Calculated properties

1. 4H-SiC(000-1), with one H on each top C atom, after adsorbing 4.1 HCl per nm², 0.98 nm² cell: r2SCAN+rVV10 (remark: a rebuilt layer, which a real surface needn't reach; from a provisional projection; on the hexagonally stacked one of this polytype's two terraces) mean H-C ICOHP for added H bonded to 1 C -9.12 eV, average H–C ICOBI of added H atoms coordinated to 1 C 0.90